1. monolayer MoS2 capped with amorphous HfO2, O atom (bonded to 2 Hf at 1.92 to 1.96 Å with an angle of 137°; 4.7 Å from the defect's centre; 6.5 Å into the amorphous HfO2 from the other interface) at an O vacancy (charge 0; 5.1 Å into the amorphous HfO2 from the interface) in a stack: HSE06 ΔSCF on HSE06+D3(BJ) geometries (remark: atoms' shifts narrowly missed their lab check; one small model of the interface) defect-induced shift in the O 1s binding energy of the same atom -0.02 eV
2. amorphous In-Ga-O with In:Ga = 1:2, O atom (neighbours Ga at 1.87 Å (which has 4 O), In at 2.08 Å (5 O), In at 2.11 Å (5 O)), defect-free, quenched sample 8: HSE06 ΔSCF on r2SCAN geometries (remark: not checked against measurements; a learned potential made the glass) ΔBE(O 1s) relative to the O mean in the defect-free film -0.16 eV
3. hydroxylated monoclinic ZrO2(001) surface (7.5 bridging OH/nm²), O atom (in C5H7O2; bonded to C, and to Zr of the surface) of reacted acetylacetone (enol) (split into C5H7O2 (on Zr) and H (on O)), coverage 0.93 per nm²: PBEsol ΔSCF on r2SCAN+rVV10 geometries (remark: not checked against measurements; other products may be lower) O 1s XPS chemical shift from O bound to C in gas-phase acetylacetone (Hacac) -1.01 eV
4. Mo(110)/a-Al2O3/Mo(110) MIM structure with 6.2 added oxygen atoms per nm², O atom (bonded to 2 Al at 1.72 to 1.88 Å and 1 Y at 2.17 Å; bonded to the added Y; 3.4 Å into the amorphous Al2O3 from the electrode's outer plane) at Y on Al's site (2.4 Å into the amorphous Al2O3 from the electrode's outer plane) in a stack: PBEsol ΔSCF on r2SCAN geometries (remark: atoms' shifts narrowly missed their lab check; one small model of the interface; the stack has a lower, rebuilt form; the shift's zero is unsure by a few tenths of an eV) O 1s XPS peak shift toward higher binding energy relative to the mean line of defect-free a-Al2O3 at 3–5.5 Å from the metal -0.96 eV, frozen-orbital (initial-state) contribution to the O 1s BE shift relative to the mean line of defect-free amorphous Al2O3 at 3–5.5 Å from the metal -0.75 eV, final-state (screening) contribution to the O 1s binding-energy shift with respect to the mean peak position 3–5.5 Å from the metal in amorphous Al2O3 without the defect -0.21 eV
5. amorphous HfO2 on amorphous SiO2, O atom (bonded to 1 H at 0.98 Å, 1 Si at 1.66 Å and 1 Hf at 2.35 Å; bonded to the added H; 0.7 Å into the amorphous SiO2 from the interface) at interstitial H (charge +1; 0.9 Å into the amorphous SiO2 from the interface) in a stack: r2SCAN ΔSCF on HSE06 geometries (remark: atoms' shifts narrowly missed their lab check; one small model of the interface) defect-induced shift in the O 1s binding energy of the same atom 2.96 eV
6. HfO2/SiO2 on Si(110), O atom (bonded to 2 Si at 1.63 to 1.64 Å with an angle of 136°; 5.8 Å from the defect's centre; 1.5 Å into the amorphous SiO2 from the SiO2/HfO2 interface nearest the channel's lower face) at interstitial H (charge +1; 0.2 Å into the amorphous SiO2 from the SiO2/HfO2 interface nearest the channel's lower face) in a stack: PBEsol ΔSCF on HSE06 geometries (remark: atoms' shifts narrowly missed their lab check; one small model of the interface) ΔBE of O 1s (reference: mean line inside the a-SiO2 on top of the channel, defect absent) 0.26 eV, initial-state (ground-state) contribution to the O 1s CLS vs. the mean line in defect-free amorphous SiO2 on the upper face of the channel 0.19 eV, final-state contribution to the O 1s core-level shift, referenced to the mean line in the defect-free amorphous SiO2 on the channel's upper face 0.07 eV
7. zircon (ZrSiO4), defect pair of a missing zirconium atom and the hydrogen interstitial (v_Zr–H_i), charge -1, atom: O with 1 H at 0.98 Å, 1 Si at 1.64 Å and 1 Zr at 2.31 Å, 1.0 Å from the defect: r2SCAN ΔSCF (remark: such values missed their lab check) EB(O 1s) − EB(O 1s, perfect crystal) 1.34 eV, initial-state component of the oxygen 1s XPS chemical shift, referenced to the defect-free host 0.63 eV, ΔEB(O 1s) due to final-state effects (vs. the pristine host) 0.71 eV
8. alpha-SnO (space group P4/nmm), N on O's site next to a vacancy of O, charge -1, atom: O with 4 Sn at 2.17 to 2.32 Å and 1 N at 2.78 Å, 2.8 Å from the defect: PBEsol ΔSCF on r2SCAN geometries (remark: such values missed their lab check) EB(O 1s) − EB(O 1s, perfect crystal) -0.30 eV
9. (101) surface of α-cristobalite SiO2 with a single-silanol density of 4.9 nm⁻², O atom (in C4FeO4; bonded to C; O-C 1.15 Å; one of 2 alike) of the adsorbed product of the step Fe(CO)5 → Fe(CO)4* + CO, coverage 0.61 per nm²: HSE06 ΔSCF on r2SCAN+rVV10 geometries (remark: not checked against measurements; the product may have lower forms; less sure, as electrons probably drifted into a level that the hole pulls down) O 1s core-electron binding-energy shift relative to molecular Fe(CO)5 in the gas phase, O bound to C, mean over 5 atoms -1.51 eV
10. amorphous phase of In-Ga-Zn-O with 2:1:2 cation stoichiometry, O atom (neighbours Zn at 1.97 Å (which has 4 O), Zn at 2.09 Å (5 O), In at 2.10 Å (5 O), In at 2.18 Å (6 O)), defect-free, quenched sample 7: LAK ΔSCF on r2SCAN geometries (remark: not checked against measurements; a learned potential made the glass) ΔBE(O 1s) relative to the O mean in the defect-free film -0.47 eV
11. clean NiAl(110) surface, O atom (bonded to H and C, and to Al of the surface) of intact adsorbed phenol, coverage 1.08 per nm²: PBEsol ΔSCF on r2SCAN+rVV10 geometries (remark: not checked against measurements) core-level O 1s binding-energy shift (relative to O bonded to H and C in gaseous phenol, after adding the adsorbate-free surface's work function) -0.75 eV
12. a-Al2O3 with OH coverage of 7.2 nm⁻², O atom (bonded to H and C; accepting an H bond from O, donating 2 H bonds to O) of intact adsorbed 2,2,6,6-tetramethyl-3,5-heptanedione (enol), coverage 0.45 per nm²: r2SCAN ΔSCF on r2SCAN+rVV10 geometries (remark: not checked against measurements; one small patch, and a learned potential made the glass; the surface is metastable, as it has a lower form) core-level O 1s binding-energy shift (relative to O bonded to H and C in gaseous Hthd) 0.61 eV, initial-state part of the O 1s shift (relative to O bonded to H and C in gaseous Hthd) 1.44 eV, final-state (screening) part of the O 1s shift (relative to O bonded to H and C in gaseous Hthd) -0.83 eV